SiOCH model surface of methylated a-SiO₂ (2.8 Si-CH₃/nm², 1.4 OH/nm²), reaction [C4H10O3P]* + Ru(PhEt)(Et-chd) → [C4H10O3P]Ru(PhEt)* + Et-chd (Ru(PhEt)(Et-chd) = (1-ethyl-1,4-cyclohexadiene)(ethylbenzene)ruthenium) at a full inhibitor layer of butylphosphonic acid (bound by BuPO3H2 + OH* → PC4H10O3* + H2O; 0.7 per nm²), 1.45 nm² supercell, gas pressure 10 Pa by transition-state theory on HSE06-D3(BJ)//r2SCAN+rVV10 (remark: not checked against measurements; from a constrained structure, not a true saddle; one patch of a glass that a learned potential made; the constraint may raise the top; the products lie above the transition state; the slab may have a lower form; with estimated vibrations) → log10 of the net rate per site in s⁻¹, ignoring competing reactions (150 °C) -28.7, log10 of the net rate per site in s⁻¹, ignoring competing reactions (250 °C) -23.2, log10 of the net rate per site in s⁻¹, ignoring competing reactions (350 °C) -19.5
clean Mo(110), reaction Mo(CO)6 → Mo(CO)5* + CO* at a full inhibitor layer of 1-hexyne (bound by BuCCH → C6H9* + ½ H2; 5.9 per nm²), 1.54 nm² supercell, gas pressure 10 Pa by transition-state theory on r2SCAN+rVV10 (remark: not checked against measurements; from a constrained structure, not a true saddle; the final products' energy is unknown; with estimated vibrations) → log10 of the net rate per site in s⁻¹, ignoring competing reactions (150 °C) -67.5, log10 of the net rate per site in s⁻¹, ignoring competing reactions (250 °C) -55.3, log10 of the net rate per site in s⁻¹, ignoring competing reactions (350 °C) -47.0
amorphous Si3N4 with 4.3 NH2 and 4.3 NH per nm², reaction RuCpEt(CO)2 → Ru(C5H5)Et(CO)* + CO (RuCpEt(CO)2 = dicarbonyl(cyclopentadienyl)(ethyl)ruthenium) at a full inhibitor layer of acetic acid (bound by AcOH + NH2* → C2H3O2* + NH3; 4.3 per nm²), 1.16 nm² cell, gas at 10 Pa by transition-state theory on rev-vdW-DF2//r2SCAN+rVV10 (remark: not checked against measurements; a higher saddle may lie on the way; its edge-sharing tetrahedra may be unusually reactive; no saddle was found; one patch of a glass that a learned potential made; the products lie above the transition state; the slab has a lower form; with estimated vibrations) → log10 of the net rate per site in s⁻¹, ignoring competing reactions (150 °C) -31.7, log10 of the net rate per site in s⁻¹, ignoring competing reactions (250 °C) -26.1, log10 of the net rate per site in s⁻¹, ignoring competing reactions (350 °C) -22.2
clean Ru(0001), reaction [C6H15O3Si]* + Ru(chd)(CO)3 → [C6H15O3Si]Ru(chd)(CO)2* + CO (Ru(chd)(CO)3 = tricarbonyl(1,3-cyclohexadiene)ruthenium) at a full inhibitor layer of trimethoxy(propyl)silane (bound by Si(nPr)(OMe)3 → SiC6H15O3* + ½ H2; 1.9 per nm²), 1.57 nm² supercell, gas pressure 10 Pa by transition-state theory on rev-vdW-DF2//r2SCAN+rVV10 (remark: not checked against measurements; with estimated vibrations) → log10 of the net rate per site in s⁻¹, ignoring competing reactions (150 °C) -20.8, log10 of the net rate per site in s⁻¹, ignoring competing reactions (250 °C) -17.6, log10 of the net rate per site in s⁻¹, ignoring competing reactions (350 °C) -15.3
a-Al₂O₃ with a surface OH coverage of 7.2 per nm², reaction Ru(tmm)(CO)3 → Ru(tmm)(CO)2* + CO (Ru(tmm)(CO)3 = tricarbonyl(trimethylenemethane)ruthenium) at a full inhibitor layer of butylphosphonic acid (bound by BuPO3H2 + OH* → PC4H10O3* + H2O; 5.4 per nm²), 1.11 nm² supercell, gas pressure 10 Pa by transition-state theory on rev-vdW-DF2//r2SCAN+rVV10 (remark: not checked against measurements; a structure isn't fully relaxed; a surface atom is drawn up, over an unknown barrier; from a constrained structure, not a true saddle; one patch of a glass that a learned potential made; the final products' energy is unknown; the reference layer relaxed to a lower form; the slab has a lower form; with estimated vibrations) → log10 of the net rate per site in s⁻¹, ignoring competing reactions (150 °C) -183.3, log10 of the net rate per site in s⁻¹, ignoring competing reactions (250 °C) -148.4, log10 of the net rate per site in s⁻¹, ignoring competing reactions (350 °C) -124.6
amorphous HfO2 with 6.7 OH per nm², reaction O-H* + Ru(EtCp)2 → O-Ru(EtCp)* + EtCpH (Ru(EtCp)2 = bis(ethylcyclopentadienyl)ruthenium) at a full inhibitor layer of ethanol (bound by EtOH + OH* → C2H5O* + H2O; 5.9 per nm²), less one molecule per cell,, 1.19 nm² cell, gas at 10 Pa by transition-state theory on HSE06-D3(BJ)//r2SCAN+rVV10 (remark: not checked against measurements; an unconfirmed saddle; one patch of a glass that a learned potential made; with estimated vibrations) → log10 of the net rate per site in s⁻¹, ignoring competing reactions (150 °C) -27.0, log10 of the net rate per site in s⁻¹, ignoring competing reactions (250 °C) -22.0, log10 of the net rate per site in s⁻¹, ignoring competing reactions (350 °C) -18.7
clean W(110), reaction Mo(cht)(CO)3 → C10H7MoO3* + H* (by C-H scission; Mo(cht)(CO)3 = tricarbonyl(cycloheptatriene)molybdenum) at a full inhibitor layer of trimethoxy(propyl)silane (bound by Si(nPr)(OMe)3 → SiC5H13O2* + CH2O* + ½ H2; 2.0 per nm²), less one molecule per cell,, 1.48 nm² supercell, gas pressure 10 Pa by transition-state theory on r2SCAN+rVV10 (remark: not checked against measurements; assumes that the H is carried off; the reference layer relaxed to a lower form; with estimated vibrations) → log10 of the net rate per site in s⁻¹, ignoring competing reactions (150 °C) -2.3, log10 of the net rate per site in s⁻¹, ignoring competing reactions (250 °C) 0.6, log10 of the net rate per site in s⁻¹, ignoring competing reactions (350 °C) 2.6
a-Ta₂O₅ with a surface OH coverage of 4.7 per nm², reaction O-H* + Ru(acac)2(CO)2 → O-Ru(acac)(CO)2* + Hacac (Ru(acac)2(CO)2 = bis(acetylacetonato)dicarbonylruthenium), 1.27 nm² supercell, gas pressure 10 Pa by transition-state theory on optB88-vdW//r2SCAN+rVV10 (remark: r2SCAN+rVV10 missed its lab check on sticking probabilities; crowded by its periodic images; one patch of a glass that a learned potential made; the saddle may be that of another motion; the slab has a lower form) → log10 of the net rate per site in s⁻¹, ignoring competing reactions (150 °C) -3.2, log10 of the net rate per site in s⁻¹, ignoring competing reactions (250 °C) -0.2, log10 of the net rate per site in s⁻¹, ignoring competing reactions (350 °C) -0.4, log10 of the net rate per site in s⁻¹, ignoring competing reactions (450 °C) -0.8